Computed values

Si(100)-(2×1), with one F on each dimer atom, Cl atom (bonded to Si of the surface) of reacted SiHCl3 (split into Cl2FHSi (with F from the slab, with no bond to the surface) and Cl (on Si)), coverage 0.85 per nm² / r2SCAN on r2SCAN+rVV10 geometries (remark: other products may be lower) / Bader charge of Cl (ground state) -0.72 e / Bader charge of Cl (with the core hole, counting its charge) -0.01 e / adsorbate's gain of Bader electrons with the core hole (which overstates the charge transfer) 0.25